According to r²SCAN on r²SCAN+rVV10 geometries, a Cl atom (in BCl2; bonded to B, and to Ti of the surface; one of 2 alike) of the adsorbed product of the step BCl3 → BCl2* + Cl* on bare TiN(100) surface (surface concentration Γ = 0.86 nm⁻²) (remark: the product may have lower forms) has a Bader charge on Cl in the ground state of -0.71 e, a Q<sub>Bader</sub> of Cl (final state, incl. core-hole charge) of -0.06 e and an adsorbate Bader electron gain in the core-hole state (overstates charge transfer) of 0.61.
According to rev-vdW-DF2, an ordered monolayer of the amine C10H6F17N (R-NH2 → RNH2*, R = 1H,1H,2H,2H-perfluorodecyl) on bare Co(0001) surface (remark: this kind of calculation missed its lab check) has a SAM packing density with the lowest energy per adsorbate (2.72 vs 3.17 vs 3.81) of 2.72 molecules/nm².
At the HSE06-D3(BJ)//r²SCAN+rVV10 level, the reaction N2H4(g) + Cl* → N2H3* + HCl(g) (exchange with a surface group; the molecule's H atom bonds to the surface group's Cl atom, and the rest of the molecule stays on the surface) at a surface Ga atom on GaN (10-10) surface, otherwise clean (H adsorbed on a neighbouring N atom, 1.32 nm² slab cell) (remark: not checked against measurements) shows an E<sub>ads</sub> before reaction (negative = bound) of -2.29 eV and an energy of reaction between isolated reactants and isolated products of 0.54 eV.
According to harmonic transition-state theory on optB88-vdW//rev-vdW-DF2, the reaction HCOOH* → HCO* + OH* on Ir(111) precovered with 1.9 (MeCp) per nm² (1.61 nm² cell) (remark: the same calculation in rev-vdW-DF2 missed its lab check on clean surfaces' barriers) has a log10 of the forward rate constant in s⁻¹ at 200 °C of 8.4, a log10 of the forward rate constant in s⁻¹ at 300 °C of 8.9, a log10 of the forward rate constant in s⁻¹ at 400 °C of 9.3 and a log10 of the site-normalized backward rate constant in s⁻¹ at unit coverages, 300 °C of 8.9.
According to transition-state theory with Eckart tunneling on CCSD(T)//ωB97X-D3(BJ), the abstraction HfF<sub>4</sub>(g) + SiCl<sub>3</sub>(g) → HfF<sub>3</sub>(g) + SiCl<sub>3</sub>F(g) (remark: not checked against measurements; part of the path wasn't followed, so the barrier may be higher; strong spin-orbit coupling is left out; its basis overbinds saddles with such heavy atoms, so the barrier is probably too low) has a log10(k<sub>∞</sub>/cm³ molecule⁻¹ s⁻¹) at 100 °C of -17.9, a log10(k<sub>∞</sub>/cm³ molecule⁻¹ s⁻¹) at 200 °C of -17.2, a log10(k<sub>∞</sub>/cm³ molecule⁻¹ s⁻¹) at 300 °C of -16.7 and a log10(k<sub>∞</sub>/cm³ molecule⁻¹ s⁻¹) at 400 °C of -16.4.
At the HSE06-D3(BJ)//r²SCAN+rVV10 level, the reaction SbH3(g) → SbH2* + H* (dissociative adsorption; SbH2 goes to the Ga atom and H to the As atom) at two bonded surface atoms (bare Ga and bare As) on unpassivated clean GaAs(110) surface (1.35 nm² slab cell) (remark: r2SCAN+rVV10 missed its lab check on barriers) shows an activation barrier from the adsorbed state of 1.04 eV, a ΔE<sub>TS</sub> with reactants at infinite separation as reference of 0.15 eV and a reverse barrier of 0.76 eV.
At the ωB97M-V/C-PCM//B3LYP-D4 level, the aqueous cleavage of the Sn-O bond of SnF3-OSn(OH)3 (a cluster model of SnO2) by H3PO4 (3 further explicit waters, etchant at 1 mol/L, a path on which the metal first binds the new group) (remark: this method missed its lab check; includes the metal's uptake of water; the metal may hold too few waters; forms with a further bridge, which can be much lower, were left out) shows a G<sub>rel</sub> of the reactant complex (RC) at 25 °C, with the infinitely separated reactants set to zero of -153.3 kJ/mol, an intermediate free energy referenced to the free reactants (bond not yet broken, entering group other than water bonded to the metal, 25 °C) of -190.6 kJ/mol and a ΔG<sub>PC</sub> relative to isolated reactants (T = 25 °C) of -162.5 kJ/mol.
According to r²SCAN+rVV10, the etch step *HfF4 + *O + HF(g) + HF(g) → *HfF4-F + *O-H + HF(g) (HF splitting its H-F bond over HfF4 and O, with a second HF as the proton's relay) on fluorinated (-111) surface of monoclinic HfO<sub>2</sub> with 18.3 F atoms per nm² (1.31 nm² cell, Hf site starting with 1.96, 1.98 and 2.22 Å bonds to O and 2.01, 2.05, 2.14 and 2.34 Å bonds to F) (remark: not checked against measurements; an adsorbed atom ends beneath the surface; other bonds change too; the surface is metastable, as it has a lower form) has an E<sub>rxn</sub> at the best site found, isolated reactants to isolated products of -0.16 eV.
At the hybrid DFT (HSE06) level, oxygen vacancy near the Al<sub>2</sub>O<sub>3</sub>/Si(001) interface (1.0 Angstrom into the amorphous Al<sub>2</sub>O<sub>3</sub> layer from interface 2, the lower Si(001) surface facing Al<sub>2</sub>O<sub>3</sub>, site bonded to 2 Al + 1 Si) (remark: one site in one model; a nearby site is lower; a lower state of another sort isn't counted; a lower structure may be missing; this method missed its lab check) shows a disproportionation energy U_eff for 2 D^q → D^(q+1) + D^(q−1), q = +1 of -0.73 eV.
According to DFT (r2SCAN), an In atom (bonded to 5 O; to 6 O without the defect; 2.13 Å from the defect) at an O vacancy (charge 0; the missing O was bonded to 3 In and 1 Zn; nearest metals In at 1.7 Å, Zn at 1.8 Å, In at 2.1 Å, In at 2.6 Å and Zn at 3.5 Å) in amorphous In-Ga-Zn oxide (In:Ga:Zn = 2:1:2) (remark: not checked against measurements; a learned potential made the glass; with the core hole its sign may differ) has an initial-state contribution to the In 1s binding energy shift from the average over In atoms in the defect-free film of 0.03 eV and an In 1s binding energy shift without final-state effects, relative to the same atom in the absence of the defect of 0.34 eV.
At the DD-PBE0 on HSE06 geometries level, Ca on Al's site next to Ge on Al's site in alpha-Al2O3 (space group R-3c) (charge +2, spin 1, about C1 symmetry, nucleus: Ca with 6 O at 2.07 to 2.35 Å, part of the defect, 4.13 Å from the atom with the most spin) shows a quadrupole coupling constant e²qQ/h of ⁴³Ca of 4.36 MHz and a Voronoi spin population of the atom of 0.028 electrons.
At the r²SCAN molecular dynamics level, one impact of a neutral 35 eV Ar atom on clean Mo(110) surface (normal incidence, aimed at a point 0.1 Å from the middle of the widest gap between the top atoms, trajectory passing 1.56 Å and 1.72 Å from two topmost Mo atoms, slab at 0 K) (remark: one trajectory, not a mean) shows a reflected Ar kinetic energy of 4.32 eV, an E<sub>out</sub>/E<sub>in</sub> for reflected Ar of 12.3 %, an outgoing angle of the reflected argon atom with respect to the surface normal of 3 degrees and an Ar scattering angle on reflection (0 = undeflected) of 177 degrees.